Relaxed structures from a DFT study of In on Ge's site next to S on Ge's site in Ge (Fd-3m)

They can include metastable forms and reference structures, such as a clean host or a free molecule. Learned potentials proposed many of the starting structures, and made any amorphous part.

A periodic cell (Ge254InS, charge +1), relaxed in HSE06:
256
Lattice="-11.372 11.372 11.372 11.372 -11.372 11.372 11.372 11.372 -11.372" pbc="T T T"
Ge 12.781 9.96 -9.962
Ge 9.957 9.942 -7.114
Ge 7.111 12.79 -7.108
Ge 11.383 8.516 -5.679
Ge 8.537 11.365 -5.687
Ge 5.687 14.211 -5.686
Ge 14.195 5.74 -5.631
Ge 7.103 4.262 -4.264
Ge 9.946 7.102 -4.27
Ge 7.109 9.946 -4.27
Ge 4.265 12.792 -4.265
Ge 7.107 15.634 -4.268
Ge 11.383 5.693 -2.855
Ge 2.845 2.843 -2.842
Ge 8.505 2.841 -2.824
Ge 14.211 2.84 -2.817
Ge 19.907 2.834 -2.836
Ge 5.684 5.684 -2.845
Ge 8.53 8.527 -2.845
Ge 14.206 8.536 -2.836
Ge 5.688 11.366 -2.85
Ge 5.681 17.054 -2.847
Ge 7.141 12.785 -1.46
Ge 7.092 1.419 -1.406
Ge 12.781 1.41 -1.412
Ge 18.475 1.425 -1.418
Ge 4.263 4.266 -1.421
Ge 9.957 4.258 -1.43
Ge 15.636 4.265 -1.407
Ge 1.424 7.113 -1.417
Ge 7.109 7.101 -1.426
Ge 12.796 7.104 -1.418
Ge 4.265 9.939 -1.433
Ge 9.956 9.945 -1.427
Ge 1.428 12.801 -1.409
Ge 4.261 15.634 -1.426
Ge 5.711 14.186 -0.053
Ge 2.813 17.083 -0.053
Ge 2.841 0.004 -0.002
Ge 8.526 0 0.002
Ge 14.213 -0.002 0.004
Ge 19.898 0.002 0
Ge -0.001 2.842 0
Ge 5.678 2.845 0.007
Ge 11.369 2.842 0.004
Ge 17.059 2.843 0.009
Ge 2.843 5.687 0
Ge 8.537 5.685 -0.007
Ge 14.214 5.688 0.009
Ge 0.006 8.538 0.007
Ge 5.688 8.522 -0.006
Ge 11.373 8.527 0
Ge 2.863 11.366 -0.006
Ge 8.533 11.364 -0.008
Ge 7.103 -1.418 1.425
Ge 12.791 -1.425 1.425
Ge 18.464 -1.407 1.42
Ge 4.258 1.425 1.424
Ge 9.947 1.42 1.425
Ge 15.63 1.423 1.425
Ge 1.419 4.268 1.42
Ge 7.111 4.264 1.418
Ge 12.795 4.259 1.425
Ge -1.418 7.113 1.425
Ge 4.265 7.107 1.42
Ge 9.965 7.092 1.42
Ge 7.141 9.912 1.414
Ge 1.428 9.963 1.429
Ge 4.367 12.74 1.368
Ge -1.409 12.801 1.429
Ge 9.96 12.782 1.41
Ge 7.103 15.586 1.414
Ge 1.368 15.739 1.368
Ge 4.213 18.476 1.414
Ge 2.839 -2.817 2.84
Ge 8.535 -2.836 2.834
Ge 14.216 -2.842 2.843
Ge 19.877 -2.824 2.841
Ge -0.003 0.004 2.842
Ge 5.687 0.008 2.843
Ge 11.371 0 2.842
Ge 17.05 0.007 2.846
Ge -2.843 2.843 2.845
Ge 2.84 2.846 2.841
Ge 8.529 2.845 2.843
Ge 14.212 2.84 2.847
Ge -0.001 5.687 2.844
Ge 5.687 5.686 2.84
Ge 11.378 5.679 2.846
Ge 17.053 5.682 2.846
Ge 2.84 8.526 2.841
Ge 8.547 8.506 2.841
Ge 5.711 11.319 2.814
In 2.819 14.191 2.819
Ge -0.054 17.083 2.814
Ge -0.007 11.366 2.864
Ge 7.103 12.786 4.214
Ge 1.414 18.475 4.214
Ge 12.798 -4.263 4.267
Ge 18.475 -4.264 4.262
Ge 7.133 -4.239 4.303
Ge 4.264 -1.407 4.265
Ge 9.952 -1.419 4.271
Ge 15.635 -1.421 4.266
Ge 1.423 1.425 4.259
Ge 7.108 1.426 4.267
Ge 12.791 1.419 4.268
Ge -1.422 4.266 4.264
Ge 4.261 4.267 4.262
Ge 9.95 4.264 4.266
Ge 15.633 4.262 4.267
Ge 1.419 7.107 4.266
Ge 7.107 7.104 4.262
Ge 12.789 7.111 4.264
Ge -1.434 9.939 4.266
Ge 4.261 9.946 4.262
Ge 9.941 9.957 4.258
Ge -4.266 12.792 4.266
Ge -1.427 15.634 4.262
Ge 1.367 12.74 4.367
S 4.381 15.754 4.382
Ge 8.558 -5.681 5.692
Ge 5.691 -2.814 5.692
Ge 11.379 -2.838 5.688
Ge 17.056 -2.845 5.684
Ge 2.842 0.008 5.688
Ge 8.533 0.008 5.688
Ge 14.215 0 5.687
Ge 0.006 2.845 5.679
Ge 5.681 2.846 5.682
Ge 11.371 2.843 5.687
Ge -2.846 5.684 5.685
Ge 2.839 5.686 5.688
Ge 8.526 5.685 5.684
Ge 14.211 5.687 5.686
Ge -0.007 8.522 5.689
Ge 5.681 8.525 5.682
Ge 11.364 8.537 5.685
Ge 2.812 11.319 5.711
Ge -2.851 11.366 5.689
Ge 8.516 11.383 5.693
Ge -5.687 14.211 5.688
Ge -0.054 14.186 5.711
Ge 5.74 14.195 5.741
Ge -2.848 17.054 5.682
Ge 7.133 -7.069 7.133
Ge 12.798 -7.105 7.109
Ge 9.964 -4.253 7.119
Ge 15.636 -4.269 7.103
Ge 4.302 -4.239 7.133
Ge 1.424 -1.418 7.104
Ge 7.118 -1.407 7.119
Ge 12.796 -1.417 7.113
Ge -1.407 1.419 7.092
Ge 4.266 1.426 7.109
Ge 9.954 1.425 7.113
Ge 1.417 4.264 7.112
Ge 7.102 4.265 7.103
Ge 12.791 4.266 7.107
Ge -1.427 7.101 7.11
Ge 4.261 7.104 7.108
Ge 9.945 7.11 7.101
Ge 15.633 7.108 7.104
Ge -4.271 9.946 7.11
Ge 1.413 9.912 7.142
Ge 7.101 9.947 7.102
Ge -7.108 12.79 7.112
Ge -1.46 12.785 7.142
Ge 4.213 12.786 7.104
Ge 1.413 15.586 7.104
Ge 11.379 -5.684 8.534
Ge 14.217 -2.851 8.522
Ge 8.535 -2.836 8.536
Ge 0.001 0 8.527
Ge 5.687 0.008 8.534
Ge 11.378 0.007 8.538
Ge -2.825 2.841 8.506
Ge 2.842 2.845 8.53
Ge 8.521 2.845 8.522
Ge 14.212 2.841 8.526
Ge -0.008 5.685 8.537
Ge 5.683 5.685 8.527
Ge 11.365 5.689 8.522
Ge -2.846 8.527 8.53
Ge 2.84 8.506 8.548
Ge 8.526 8.53 8.527
Ge -5.688 11.365 8.538
Ge -0.009 11.364 8.534
Ge 5.693 11.383 8.517
Ge 5.691 -5.681 8.558
Ge 12.791 -9.947 9.948
Ge 1.424 1.42 9.948
Ge 9.938 4.266 9.939
Ge -4.271 7.102 9.947
Ge 7.101 7.11 9.946
Ge 12.785 7.142 9.912
Ge 4.257 9.958 9.942
Ge 9.944 9.957 9.945
Ge 9.952 -7.101 9.953
Ge 7.118 -4.253 9.965
Ge 4.27 -1.419 9.953
Ge 9.957 -1.414 9.958
Ge 7.112 1.425 9.955
Ge -1.431 4.258 9.958
Ge 4.265 4.264 9.951
Ge 1.419 7.092 9.966
Ge -7.115 9.942 9.958
Ge -1.427 9.945 9.957
Ge 8.533 -5.684 11.38
Ge 5.687 -2.838 11.38
Ge 2.842 0 11.372
Ge 8.537 0.007 11.379
Ge 0.003 2.842 11.37
Ge 5.686 2.843 11.372
Ge 11.365 2.864 11.366
Ge -2.856 5.693 11.384
Ge 2.845 5.679 11.379
Ge 8.522 5.689 11.366
Ge -5.679 8.517 11.384
Ge -0.001 8.527 11.374
Ge 5.684 8.537 11.365
Ge 11.363 8.533 11.364
Ge 9.947 -9.947 12.792
Ge 7.108 -7.105 12.798
Ge 4.266 -4.263 12.798
Ge 1.424 -1.425 12.792
Ge 7.112 -1.417 12.797
Ge 4.267 1.419 12.791
Ge 1.425 4.259 12.796
Ge 7.106 4.266 12.792
Ge -1.419 7.104 12.797
Ge 4.264 7.111 12.79
Ge 9.912 7.142 12.786
Ge 8.521 -2.851 14.217
Ge 2.842 -2.842 14.217
Ge 0.003 -0.002 14.214
Ge 5.686 0 14.216
Ge -2.818 2.839 14.212
Ge 2.846 2.84 14.213
Ge 8.525 2.841 14.213
Ge -5.632 5.741 14.196
Ge 0.008 5.688 14.215
Ge 5.685 5.687 14.212
Ge 7.102 -4.269 15.637
Ge 4.265 -1.421 15.636
Ge 1.425 1.423 15.631
Ge -1.407 4.265 15.637
Ge 4.266 4.262 15.634
Ge 5.683 -2.846 17.057
Ge 2.845 0.007 17.051
Ge 0.008 2.843 17.06
Ge 2.846 5.682 17.054
Ge 1.419 -1.407 18.464
Ge -1.419 1.425 18.476
Ge 2.84 -2.824 19.878
Ge -0.001 0.002 19.899

A periodic cell (Ge254InS, charge -1), relaxed in HSE06:
256
Lattice="-11.372 11.372 11.372 11.372 -11.372 11.372 11.372 11.372 -11.372" pbc="T T T"
Ge 7.168 12.737 -7.168
Ge 9.979 9.922 -7.109
Ge 5.698 8.5 -5.698
Ge 11.395 8.508 -5.688
Ge 8.556 11.342 -5.714
In 5.68 14.239 -5.68
S 4.786 11.986 -4.786
Ge 4.271 7.091 -4.271
Ge 9.989 7.066 -4.273
Ge 7.191 9.862 -4.286
Ge 9.94 12.788 -4.27
Ge 4.261 18.469 -4.262
Ge 3.043 14.104 -3.043
Ge 14.224 2.838 -2.84
Ge 19.897 2.842 -2.841
Ge 5.688 5.677 -2.84
Ge 11.393 5.661 -2.84
Ge 2.841 8.497 -2.841
Ge 8.586 8.47 -2.842
Ge 5.765 11.214 -2.824
Ge 11.367 11.373 -2.846
Ge 2.842 19.897 -2.842
Ge 1.489 12.918 -1.489
Ge 4.166 15.641 -1.452
Ge 7.114 1.419 -1.413
Ge 12.796 1.421 -1.42
Ge 18.476 1.422 -1.417
Ge 4.264 4.259 -1.418
Ge 9.94 4.26 -1.43
Ge 15.638 4.266 -1.417
Ge 1.413 7.095 -1.413
Ge 7.113 7.1 -1.423
Ge 12.794 7.108 -1.422
Ge 4.214 9.94 -1.402
Ge 9.949 9.947 -1.425
Ge 7.061 12.843 -1.448
Ge 1.412 18.487 -1.413
Ge 2.846 0 0
Ge 8.543 0.002 0.017
Ge 14.218 0.001 0.005
Ge 0.019 2.841 -0.02
Ge 5.689 2.84 0.006
Ge 11.357 2.842 -0.013
Ge 17.057 2.844 0.008
Ge 2.84 5.679 0.006
Ge 8.527 5.681 0.004
Ge 14.213 5.689 0.003
Ge -0.003 8.53 0.003
Ge 5.686 8.53 -0.007
Ge 11.371 8.532 0.003
Ge 2.804 11.423 -0.025
Ge 8.49 11.374 -0.035
Ge 0.011 14.213 -0.011
Ge 5.632 14.265 -0.023
Ge 2.842 17.08 0.015
Ge -0.002 19.909 0.001
Ge 1.425 -1.42 1.424
Ge 7.111 -1.404 1.441
Ge 12.796 -1.425 1.423
Ge -1.391 1.419 1.391
Ge 4.264 1.422 1.426
Ge 9.972 1.421 1.443
Ge 15.642 1.416 1.431
Ge 1.414 4.262 1.429
Ge 7.113 4.258 1.429
Ge 12.765 4.266 1.399
Ge 18.472 4.256 1.445
Ge -1.425 7.105 1.425
Ge 4.264 7.107 1.418
Ge 9.947 7.108 1.421
Ge 1.423 9.964 1.407
Ge 7.098 9.955 1.418
Ge -1.415 12.8 1.414
Ge 4.262 12.799 1.406
Ge 9.929 12.793 1.399
Ge 1.416 15.645 1.417
Ge 7.095 15.639 1.408
Ge -1.419 18.475 1.419
Ge 8.534 -2.838 2.849
Ge 0.005 -0.003 2.84
Ge 17.086 -0.03 2.816
Ge -2.811 2.811 2.811
Ge 2.84 2.842 2.846
Ge 14.189 2.861 2.81
Ge 5.687 5.687 2.842
Ge 11.37 5.694 2.846
Ge 2.84 8.536 2.832
Ge 8.523 8.534 2.838
Ge -0.005 11.37 2.838
Ge 5.675 11.379 2.836
Ge 11.355 11.374 2.829
Ge -2.84 14.207 2.84
Ge 2.84 14.218 2.833
Ge 8.516 14.217 2.83
Ge 0.002 17.055 2.845
Ge -2.838 19.893 2.838
Ge 2.849 -2.834 2.853
Ge 5.688 0.012 2.858
Ge 11.407 0.002 2.882
Ge 8.542 2.845 2.856
Ge -0.014 5.681 2.854
Ge 17.024 5.677 2.863
Ge -2.853 8.516 2.852
Ge 15.658 -1.51 4.181
Ge 15.501 4.323 4.249
Ge 7.108 -4.263 4.265
Ge 4.264 -1.414 4.274
Ge 9.954 -1.417 4.273
Ge 1.417 1.422 4.268
Ge 7.114 1.428 4.274
Ge 12.819 1.471 4.31
Ge -1.446 4.257 4.272
Ge 4.263 4.266 4.264
Ge 9.964 4.267 4.277
Ge -4.278 7.093 4.278
Ge 1.419 7.111 4.258
Ge 7.107 7.109 4.264
Ge 12.763 7.144 4.271
Ge -1.424 9.947 4.262
Ge 4.262 9.951 4.259
Ge 9.93 9.968 4.261
Ge -4.263 12.791 4.262
Ge 1.423 12.791 4.257
Ge 7.098 12.8 4.258
Ge -1.417 15.627 4.261
Ge 4.266 15.635 4.258
Ge -4.254 18.456 4.254
Ge 1.436 18.469 4.262
Ge 14.195 -0.158 5.607
Ge 8.529 -5.685 5.684
Ge 5.688 -2.84 5.689
Ge 11.378 -2.842 5.685
Ge 2.84 0.003 5.691
Ge 8.536 0.007 5.696
Ge -0.008 2.844 5.687
Ge 5.688 2.848 5.687
Ge 11.395 2.893 5.74
Ge -2.864 5.677 5.72
Ge 2.839 5.689 5.682
Ge 8.532 5.692 5.686
Ge 14.134 5.723 5.707
Ge -5.694 8.526 5.694
Ge 0.002 8.533 5.686
Ge 5.683 8.532 5.683
Ge 11.344 8.556 5.683
Ge -2.844 11.368 5.686
Ge 2.844 11.374 5.683
Ge 8.513 11.384 5.683
Ge -5.684 14.21 5.684
Ge 0.005 14.208 5.684
Ge 5.684 14.22 5.683
Ge -2.835 17.041 5.684
Ge 2.853 17.051 5.685
Ge 7.107 -7.106 7.108
Ge 4.267 -4.265 7.108
Ge 9.954 -4.265 7.108
Ge 1.421 -1.423 7.11
Ge 7.112 -1.421 7.11
Ge 4.266 1.422 7.105
Ge 9.965 1.427 7.11
Ge 1.417 4.266 7.106
Ge 7.114 4.263 7.105
Ge -1.422 7.112 7.104
Ge 4.263 7.107 7.105
Ge 9.939 7.125 7.111
Ge -4.266 9.949 7.108
Ge 1.424 9.953 7.105
Ge 7.098 9.958 7.107
Ge 12.791 9.95 7.108
Ge -7.103 12.789 7.103
Ge -1.42 12.79 7.105
Ge 4.267 12.794 7.106
Ge 9.946 12.794 7.107
Ge -4.266 15.629 7.105
Ge 1.436 15.621 7.105
Ge 12.773 -1.432 7.158
Ge -4.249 4.323 7.243
Ge 12.824 4.268 7.206
Ge 5.689 -5.683 8.533
Ge 11.366 -5.693 8.532
Ge 2.844 -2.843 8.529
Ge 8.539 -2.836 8.532
Ge 5.688 0.002 8.528
Ge 2.84 2.838 8.52
Ge 8.538 2.846 8.532
Ge -0.004 5.689 8.531
Ge 5.687 5.679 8.519
Ge 11.357 5.707 8.53
Ge -2.844 8.532 8.533
Ge 2.842 8.529 8.527
Ge 8.519 8.538 8.523
Ge -5.683 11.37 8.534
Ge 0.003 11.373 8.53
Ge 5.681 11.375 8.531
Ge -8.521 14.212 8.52
Ge -2.847 14.209 8.524
Ge 11.397 0.051 8.568
Ge -2.811 2.861 8.554
Ge -5.707 5.723 8.61
Ge 4.266 -1.419 9.948
Ge 9.964 -1.408 9.948
Ge 1.419 1.422 9.948
Ge 7.114 1.419 9.948
Ge 4.267 4.25 9.936
Ge 7.109 7.097 9.935
Ge 9.948 9.952 9.946
Ge -9.938 12.792 9.938
Ge 9.943 -7.11 9.957
Ge 7.114 -4.261 9.953
Ge -1.4 4.266 9.979
Ge 9.955 4.274 9.955
Ge -4.271 7.144 9.981
Ge 1.421 7.108 9.95
Ge 4.262 9.949 9.95
Ge -7.108 9.95 9.953
Ge -1.421 9.954 9.95
Ge 5.687 8.508 11.348
Ge 8.517 -5.691 11.385
Ge 5.685 -2.84 11.37
Ge 2.841 0.001 11.368
Ge 8.533 -0.002 11.376
Ge 0.012 2.842 11.386
Ge 5.688 2.836 11.367
Ge -2.847 5.694 11.374
Ge 2.84 5.661 11.351
Ge 8.526 5.683 11.37
Ge -0.003 8.532 11.373
Ge -5.684 8.556 11.4
Ge 8.532 11.369 11.367
Ge 4.268 -4.26 12.794
Ge 1.422 -1.419 12.793
Ge 7.11 -1.425 12.796
Ge 4.266 1.418 12.791
Ge 1.43 4.26 12.804
Ge 7.111 4.255 12.789
Ge -7.111 7.125 12.805
Ge -1.422 7.108 12.797
Ge 4.273 7.067 12.755
Ge 7.109 9.922 12.765
Ge 2.838 -2.84 14.216
Ge 5.686 -0.004 14.215
Ge 2.847 2.837 14.219
Ge -5.687 5.692 14.211
Ge -0.004 5.681 14.217
Ge 5.688 5.669 14.207
Ge 2.841 8.47 14.158
Ge 4.264 -1.423 15.637
Ge 1.412 1.419 15.63
Ge -1.43 4.258 15.63
Ge 4.266 4.257 15.637
Ge 1.423 7.1 15.631
Ge 2.837 -0.002 17.054
Ge -0.006 2.84 17.054
Ge 2.839 5.677 17.056
Ge 1.417 4.259 18.479
Ge 0 0 19.898

A periodic cell (Ge254InS, charge +1), relaxed in r2SCAN:
256
Lattice="-11.352 11.352 11.352 11.352 -11.352 11.352 11.352 11.352 -11.352" pbc="T T T"
Ge 9.939 9.925 -7.102
Ge 7.098 12.768 -7.095
Ge 11.361 8.503 -5.668
Ge 8.521 11.345 -5.677
Ge 5.677 14.186 -5.676
Ge 14.165 5.734 -5.618
Ge 7.091 4.255 -4.256
Ge 9.928 7.09 -4.262
Ge 7.097 9.928 -4.263
Ge 4.258 12.77 -4.257
Ge 2.84 2.838 -2.837
Ge 8.49 2.836 -2.818
Ge 14.186 2.835 -2.813
Ge 5.674 5.674 -2.84
Ge 11.361 5.684 -2.849
Ge 8.514 8.513 -2.839
Ge 5.678 11.346 -2.844
Ge 5.671 17.024 -2.842
Ge 7.129 12.763 -1.457
Ge 7.079 1.417 -1.404
Ge 12.759 1.408 -1.409
Ge 18.443 1.422 -1.415
Ge 9.939 4.25 -1.427
Ge 4.256 4.258 -1.418
Ge 15.608 4.257 -1.404
Ge 1.421 7.101 -1.414
Ge 7.097 7.089 -1.423
Ge 12.774 7.092 -1.415
Ge 4.257 9.921 -1.43
Ge 9.939 9.928 -1.424
Ge 1.426 12.779 -1.406
Ge 4.254 15.606 -1.423
Ge 5.702 14.161 -0.053
Ge 2.808 17.054 -0.053
Ge 2.837 0.004 -0.001
Ge 8.512 0 0.002
Ge 14.189 -0.002 0.004
Ge 19.863 0.002 0.001
Ge -0.001 2.837 0
Ge 5.668 2.841 0.007
Ge 11.35 2.837 0.004
Ge 17.029 2.838 0.009
Ge 2.838 5.677 0
Ge 8.521 5.675 -0.006
Ge 14.189 5.678 0.009
Ge 0.006 8.523 0.007
Ge 5.678 8.507 -0.006
Ge 11.353 8.512 0.001
Ge 2.859 11.346 -0.005
Ge 8.518 11.344 -0.008
Ge 1.407 -1.409 1.408
Ge 7.091 -1.415 1.422
Ge 12.769 -1.422 1.422
Ge 18.431 -1.404 1.418
Ge 4.251 1.423 1.421
Ge 9.929 1.418 1.422
Ge 15.603 1.421 1.423
Ge 1.416 4.26 1.417
Ge 7.098 4.257 1.416
Ge 12.773 4.252 1.423
Ge -1.415 7.101 1.422
Ge 4.258 7.094 1.418
Ge 9.948 7.08 1.418
Ge 1.426 9.946 1.427
Ge 7.129 9.894 1.411
Ge 4.361 12.717 1.366
Ge -1.406 12.778 1.427
Ge 7.091 15.56 1.411
Ge 1.365 15.713 1.366
Ge 4.207 18.444 1.411
Ge 2.834 -2.813 2.835
Ge 8.521 -2.83 2.829
Ge 14.192 -2.837 2.839
Ge 19.842 -2.819 2.836
Ge -0.002 0.004 2.838
Ge 5.677 0.009 2.838
Ge 11.351 0 2.838
Ge 17.02 0.007 2.841
Ge -2.838 2.838 2.84
Ge 2.835 2.841 2.836
Ge 8.514 2.84 2.839
Ge 14.187 2.835 2.842
Ge -0.001 5.677 2.839
Ge 5.677 5.676 2.835
Ge 11.358 5.669 2.841
Ge 17.023 5.672 2.841
Ge 2.835 8.511 2.836
Ge 8.533 8.491 2.836
Ge 5.702 11.299 2.809
In 2.813 14.165 2.813
Ge -0.054 17.054 2.809
Ge -0.006 11.346 2.86
Ge 7.091 12.763 4.208
Ge 1.41 18.444 4.208
Ge 12.775 -4.256 4.259
Ge 18.443 -4.256 4.255
Ge 7.12 -4.231 4.294
Ge 4.256 -1.405 4.257
Ge 9.935 -1.416 4.264
Ge 15.607 -1.418 4.259
Ge 1.421 1.423 4.252
Ge 7.096 1.424 4.259
Ge 12.768 1.417 4.261
Ge -1.419 4.258 4.256
Ge 4.253 4.259 4.254
Ge 9.933 4.256 4.259
Ge 15.605 4.254 4.259
Ge 1.417 7.094 4.259
Ge 7.095 7.091 4.255
Ge 12.767 7.099 4.257
Ge -1.431 9.921 4.258
Ge 4.254 9.929 4.255
Ge 9.925 9.939 4.25
Ge -4.258 12.77 4.259
Ge -1.424 15.606 4.255
Ge 1.365 12.717 4.362
S 4.371 15.724 4.372
Ge 8.541 -5.671 5.681
Ge 5.68 -2.81 5.681
Ge 11.359 -2.833 5.678
Ge 17.026 -2.84 5.674
Ge 2.837 0.009 5.678
Ge 8.518 0.007 5.678
Ge 14.19 0 5.678
Ge 0.006 2.841 5.669
Ge 5.671 2.841 5.672
Ge 11.351 2.838 5.678
Ge -2.841 5.674 5.675
Ge 2.834 5.676 5.678
Ge 8.511 5.675 5.674
Ge 14.186 5.677 5.676
Ge -0.007 8.507 5.679
Ge 5.671 8.51 5.672
Ge 11.345 8.522 5.675
Ge -2.845 11.346 5.679
Ge 2.808 11.299 5.703
Ge 8.502 11.362 5.684
Ge -5.677 14.186 5.678
Ge -0.054 14.161 5.703
Ge 5.733 14.165 5.734
Ge -2.843 17.024 5.672
Ge 7.12 -7.058 7.121
Ge 12.775 -7.093 7.097
Ge 15.608 -4.262 7.09
Ge 4.293 -4.231 7.121
Ge 9.946 -4.246 7.106
Ge 1.422 -1.415 7.092
Ge 7.106 -1.405 7.106
Ge 12.773 -1.414 7.101
Ge -1.404 1.417 7.08
Ge 4.259 1.424 7.097
Ge 9.937 1.422 7.101
Ge -4.257 4.255 7.092
Ge 1.415 4.257 7.099
Ge 7.089 4.257 7.09
Ge 12.769 4.259 7.095
Ge -1.424 7.089 7.098
Ge 4.254 7.091 7.096
Ge 9.928 7.097 7.089
Ge -4.264 9.928 7.098
Ge 1.411 9.894 7.13
Ge 7.089 9.929 7.09
Ge -7.096 12.768 7.099
Ge -1.458 12.763 7.13
Ge 4.207 12.763 7.092
Ge 1.41 15.56 7.092
Ge 8.521 -8.523 8.522
Ge 5.68 -5.671 8.542
Ge 11.359 -5.674 8.519
Ge 2.828 -2.83 8.522
Ge 8.52 -2.831 8.521
Ge 14.192 -2.846 8.507
Ge 0.001 0 8.512
Ge 5.677 0.007 8.519
Ge 11.358 0.007 8.523
Ge -2.819 2.836 8.491
Ge 2.838 2.84 8.515
Ge 8.506 2.84 8.507
Ge 14.187 2.836 8.511
Ge -0.007 5.675 8.522
Ge 5.673 5.675 8.512
Ge 11.345 5.679 8.508
Ge -2.84 8.513 8.515
Ge 2.835 8.491 8.533
Ge 8.512 8.515 8.513
Ge -5.677 11.345 8.522
Ge -0.008 11.344 8.519
Ge 5.683 11.362 8.503
Ge 12.769 -9.93 9.93
Ge 9.935 -7.088 9.936
Ge 7.106 -4.246 9.947
Ge 4.263 -1.416 9.936
Ge 9.939 -1.412 9.94
Ge 1.422 1.418 9.93
Ge 7.1 1.422 9.938
Ge -1.427 4.25 9.939
Ge 4.258 4.256 9.934
Ge 9.921 4.258 9.922
Ge -4.263 7.09 9.929
Ge 1.417 7.08 9.948
Ge 7.088 7.097 9.929
Ge 12.763 7.13 9.895
Ge -7.103 9.925 9.939
Ge -1.425 9.928 9.94
Ge 4.249 9.939 9.925
Ge 9.927 9.939 9.928
Ge 11.346 2.859 11.347
Ge 8.507 5.679 11.346
Ge 5.675 8.522 11.346
Ge 11.343 8.518 11.344
Ge 8.518 -5.674 11.36
Ge 5.677 -2.833 11.36
Ge 2.837 0 11.352
Ge 8.523 0.007 11.359
Ge 0.003 2.837 11.351
Ge 5.677 2.838 11.352
Ge -2.85 5.684 11.362
Ge 2.84 5.669 11.359
Ge -5.669 8.503 11.362
Ge 0 8.512 11.354
Ge 9.929 -9.93 12.77
Ge 7.096 -7.093 12.776
Ge 4.259 -4.256 12.776
Ge 1.422 -1.422 12.77
Ge 7.1 -1.414 12.774
Ge -1.41 1.408 12.76
Ge 4.26 1.417 12.769
Ge 1.422 4.252 12.773
Ge 7.094 4.259 12.77
Ge -1.416 7.092 12.774
Ge 4.256 7.099 12.768
Ge 9.894 7.13 12.763
Ge 2.838 -2.837 14.192
Ge 8.506 -2.846 14.192
Ge 0.003 -0.002 14.19
Ge 5.677 0 14.19
Ge -2.813 2.835 14.187
Ge 2.841 2.835 14.188
Ge 8.51 2.836 14.188
Ge -5.619 5.734 14.166
Ge 0.008 5.678 14.19
Ge 5.675 5.677 14.187
Ge 7.089 -4.262 15.609
Ge 4.258 -1.418 15.608
Ge 1.422 1.421 15.604
Ge -1.405 4.257 15.609
Ge 4.258 4.254 15.606
Ge 5.673 -2.84 17.027
Ge 2.84 0.007 17.021
Ge 0.008 2.838 17.03
Ge 2.841 5.672 17.024
Ge 4.254 -4.256 18.444
Ge 1.417 -1.404 18.432
Ge -1.416 1.422 18.444
Ge 2.835 -2.819 19.843
Ge 0 0.002 19.864
